We ran r2SCAN on tetragonal HfTaC2 (No. 123) (with the lattice vectors of TiTaC2) and found that its elastic modulus C13 is 169.9 GPa, its elastic modulus C33 is 948.9 GPa, its elastic modulus C44 is 225.0 GPa, its Poisson's ratio (Voigt–Reuss–Hill average) is 0.232, its vL (polycrystal) is 7.301 km s⁻¹ and its polycrystalline shear wave velocity is 4.315 km s⁻¹. We ran PBE on rhombohedral ordered Sc0.5In0.5N (No. 166) and found that its elastic modulus C13 is 88.84 GPa, its elastic modulus C33 is 339.5 GPa, its elastic modulus C44 is 76.90 GPa, its Poisson's ratio (Voigt–Reuss–Hill average) is 0.264, its vL (polycrystal) is 7.024 km s⁻¹ and its polycrystalline shear wave velocity is 3.978 km s⁻¹. When tetragonal Ag2AlGaSe4 (No. 82) is calculated with LDA, the elastic modulus C13 is 57.80 GPa, the elastic modulus C33 is 78.81 GPa, the elastic modulus C44 is 25.95 GPa, the Poisson's ratio (Voigt–Reuss–Hill average) is 0.362, the vL (polycrystal) is 4.128 km s⁻¹ and the polycrystalline shear wave velocity is 1.919 km s⁻¹. When HgZnS2 (P3m1) is calculated with PBE, the elastic modulus C13 is 39.35 GPa, the elastic modulus C33 is 114.8 GPa, the elastic modulus C44 is 19.30 GPa, the Poisson's ratio (Voigt–Reuss–Hill average) is 0.334, the vL (polycrystal) is 3.837 km s⁻¹ and the polycrystalline shear wave velocity is 1.918 km s⁻¹. We ran PBEsol on Ga7PAs6 (R3) and found that its elastic modulus C13 is 33.71 GPa, its elastic modulus C33 is 147.2 GPa, its elastic modulus C44 is 39.65 GPa, its Poisson's ratio (Voigt–Reuss–Hill average) is 0.242, its estimated Vickers hardness (empirical correlation) is 6.732 GPa and its vL (polycrystal) is 5.038 km s⁻¹. We ran PBEsol on LaYAl2O6 (P-3m1) and found that its elastic modulus C13 is 146.1 GPa, its elastic modulus C33 is 269.4 GPa, its elastic modulus C44 is 116.2 GPa, its Poisson's ratio (Voigt–Reuss–Hill average) is 0.332, its vL (polycrystal) is 7.099 km s⁻¹ and its polycrystalline shear wave velocity is 3.559 km s⁻¹. We ran vdW-DF-cx on rhombohedral ordered Mg0.5Hg0.5S (No. 160) and found that its elastic modulus C13 is 42.11 GPa, its elastic modulus C33 is 78.48 GPa, its elastic modulus C44 is 11.74 GPa, its Poisson's ratio (Voigt–Reuss–Hill average) is 0.392, its vL (polycrystal) is 3.909 km s⁻¹ and its polycrystalline shear wave velocity is 1.645 km s⁻¹. When rhombohedral GaBAsSb (No. 160) is calculated with PBE+D3(BJ), the elastic modulus C13 is 33.07 GPa, the elastic modulus C33 is 179.4 GPa, the elastic modulus C44 is 46.67 GPa, the Poisson's ratio (Voigt–Reuss–Hill average) is 0.213, the estimated Vickers hardness (empirical correlation) is 8.458 GPa and the vL (polycrystal) is 5.247 km s⁻¹.